Formula  Symmetry  Case  Theory  Remark  Result
A15 V3Al  -  -  r2SCAN meta-GGA  doubtful: the cell's symmetry or starting geometry may have kept it from a lower structure  mean nearest-neighbor separation 2.464 Å; minimum distance from V to its nearest neighbors 2.393 Å; longest V–X distance (X = first-shell neighbor) 2.931 Å
PdSn3  Cmce  +1% biaxial strain in the (001) plane, other dimensions held  r2SCAN meta-GGA  -  mean nearest-neighbor separation 2.827 Å; minimum distance from Pd to its nearest neighbors 2.814 Å; longest Pd–X distance (X = first-shell neighbor) 2.965 Å
PbPtO4  I41md  same cell size and shape as SnPtO4  HSE06 hybrid DFT  -  mean nearest-neighbor separation 1.968 Å; average nearest-neighbor distance at the 6-coordinate Pb site 2.079 Å
InGa6As7  R3  same cell size and shape as InGa6P7  HSE06 hybrid DFT  -  mean nearest-neighbor separation 2.379 Å; average nearest-neighbor distance at the 4-coordinate As site 2.394 Å
Ti3Ni4Ge2Si2  Immm  +2% biaxial strain in the (001) plane, other dimensions held  r2SCAN meta-GGA  -  mean nearest-neighbor separation 2.419 Å; minimum distance from Si to its nearest neighbors 2.325 Å; longest Si–X distance (X = first-shell neighbor) 2.328 Å
N  P63/mmc  +2% biaxial strain in the (0001) plane, other dimensions held  HSE06+D3  -  mean nearest-neighbor separation 1.102 Å; minimum distance from N to its nearest neighbors 1.102 Å; longest N–X distance (X = first-shell neighbor) 1.102 Å
Ni3AgCuIn3  Pmm2  same cell size and shape as Ni3AgCuAl3  r2SCAN meta-GGA  -  mean nearest-neighbor separation 2.435 Å; average nearest-neighbor distance at the 12-coordinate In site 2.669 Å
In3Al2As2Sb3  R3m  same cell size and shape as In3Al2P2Sb3  r2SCAN meta-GGA  -  mean nearest-neighbor separation 2.602 Å; average nearest-neighbor distance at the 4-coordinate As site 2.613 Å
SiPd2  I4/mmm  shear strain of +1.12% between the [100] and [001] directions  r2SCAN meta-GGA  -  mean nearest-neighbor separation 2.495 Å; minimum distance from Pd to its nearest neighbors 2.495 Å; longest Pd–X distance (X = first-shell neighbor) 2.953 Å
ZnSnGePAs  P1  +2% biaxial strain in the (001) plane, other dimensions held  r2SCAN meta-GGA  -  mean nearest-neighbor separation 2.473 Å; minimum distance from Sn to its nearest neighbors 2.595 Å; longest Sn–X distance (X = first-shell neighbor) 2.724 Å
La2FeHgO6  R-3  same cell size and shape as La2FeZnO6  r2SCAN meta-GGA  -  mean nearest-neighbor separation 1.970 Å; average nearest-neighbor distance at the 6-coordinate Hg site 2.192 Å
Sr2Zn3Al5  P-4m2  under biaxial strain of +3% in the (110) plane, other dimensions fixed  r2SCAN meta-GGA  -  mean nearest-neighbor separation 2.806 Å; minimum distance from Al to its nearest neighbors 2.647 Å; longest Al–X distance (X = first-shell neighbor) 2.730 Å
AlGaO3  C2/c  under biaxial strain of +1.6% in the (001) plane, other dimensions fixed  r2SCAN meta-GGA  -  mean nearest-neighbor separation 1.862 Å; minimum distance from Ga to its nearest neighbors 1.832 Å; longest Ga–X distance (X = first-shell neighbor) 1.907 Å
Zn2SiO4-V  Imma  -3.6% biaxial strain in the (100) plane, other dimensions held  r2SCAN meta-GGA  -  mean nearest-neighbor separation 1.761 Å; minimum distance from Si to its nearest neighbors 1.614 Å; longest Si–X distance (X = first-shell neighbor) 1.669 Å
Cu2CdSiS2Se2  C2  shear strain of +2.25% between the [100] and [010] directions  HSE06 hybrid DFT  -  mean nearest-neighbor separation 2.277 Å; minimum distance from Se to its nearest neighbors 2.286 Å; longest Se–X distance (X = first-shell neighbor) 2.657 Å
SrMoFeP2  I-4m2  two-up, one-down spin sequence  DFT (PBEsol)  -  mean nearest-neighbor separation 2.513 Å
Ni5GaP  P4/mmm  under biaxial strain of +2% in the (100) plane, other dimensions fixed  r2SCAN meta-GGA  -  mean nearest-neighbor separation 2.327 Å; minimum distance from Ni to its nearest neighbors 2.228 Å; longest Ni–X distance (X = first-shell neighbor) 2.575 Å
Zr3GeO8  I-42m  +1.6% uniaxial strain along [001], other dimensions held  HSE06 hybrid DFT  -  mean nearest-neighbor separation 1.944 Å; minimum distance from Zr to its nearest neighbors 2.042 Å; longest Zr–X distance (X = first-shell neighbor) 2.227 Å
InGaCrAlO6  R3  spiral magnetic structure, 120° turn angle  DFT (PBEsol)  -  mean nearest-neighbor separation 1.940 Å
Ta4Ir3  P6/mmm  same cell size and shape as Ta4Co3  r2SCAN meta-GGA  -  mean nearest-neighbor separation 2.535 Å; average nearest-neighbor distance at the 12-coordinate Ir site 2.667 Å
CsGeSbCl6  P312  same cell size and shape as CsGeSbBr6  r2SCAN meta-GGA  -  mean nearest-neighbor separation 2.823 Å; average nearest-neighbor distance at the 2-coordinate Cl site 2.717 Å
PbSi2  P3m1  same cell size and shape as SnSi2  DFT (PBEsol)  -  mean nearest-neighbor separation 2.426 Å; average nearest-neighbor distance at the 4-coordinate Pb site 2.614 Å
SnGeAs4Se8  -  2D form  DFT (PBEsol)  -  mean nearest-neighbor separation 2.617 Å; thickness excluding van der Waals radii 10.03 Å; cell length a 3.814 Å; unit-cell edge length b 6.616 Å; average nearest-neighbor distance at the 6-coordinate As site 2.712 Å
Y3Ni2Ag3  P-62m  +2% biaxial strain in the (0001) plane, other dimensions held  r2SCAN meta-GGA  -  mean nearest-neighbor separation 2.865 Å; minimum distance from Ni to its nearest neighbors 2.855 Å; longest Ni–X distance (X = first-shell neighbor) 2.881 Å
La3Au3Al4Ga2  Cm  shear strain of +5.4% between the [001] and [010] directions  r2SCAN meta-GGA  -  mean nearest-neighbor separation 2.728 Å; minimum distance from Al to its nearest neighbors 2.569 Å; longest Al–X distance (X = first-shell neighbor) 2.923 Å
Be2Zn2STe3  R3m  shear strain of +1.12% between the [11-20] and [0001] directions  HSE06 hybrid DFT  -  mean nearest-neighbor separation 2.368 Å; minimum distance from Be to its nearest neighbors 2.080 Å; longest Be–X distance (X = first-shell neighbor) 2.466 Å
LaPdSi2  Cmcm  under biaxial strain of +2.25% in the (001) plane, other dimensions fixed  r2SCAN meta-GGA  -  mean nearest-neighbor separation 2.668 Å; minimum distance from Si to its nearest neighbors 2.456 Å; longest Si–X distance (X = first-shell neighbor) 2.521 Å
Ti2MoRh  Fm-3m  same cell size and shape as Ti2MoCo  r2SCAN meta-GGA  -  mean nearest-neighbor separation 2.643 Å; average nearest-neighbor distance at the 8-coordinate Rh site 2.643 Å
Ba2CoCuN  P4/mmm  same cell size and shape as Ba2CoAuN  r2SCAN meta-GGA  -  mean nearest-neighbor separation 2.532 Å; average nearest-neighbor distance at the 10-coordinate Cu site 3.407 Å
CoPd2  Immm  under biaxial strain of +2.25% in the (001) plane, other dimensions fixed  DFT (PBEsol)  -  mean nearest-neighbor separation 2.648 Å; minimum distance from Co to its nearest neighbors 2.681 Å; longest Co–X distance (X = first-shell neighbor) 2.740 Å
Na2O  Fd-3m  +2% biaxial strain in the (111) plane, other dimensions held  HSE06 hybrid DFT  -  mean nearest-neighbor separation 2.176 Å; minimum distance from O to its nearest neighbors 2.173 Å; longest O–X distance (X = first-shell neighbor) 2.179 Å
NiSi  Pmmn  shear strain of +1.8% between the [010] and [100] directions  r2SCAN meta-GGA  -  mean nearest-neighbor separation 2.333 Å; minimum distance from Si to its nearest neighbors 2.333 Å; longest Si–X distance (X = first-shell neighbor) 2.391 Å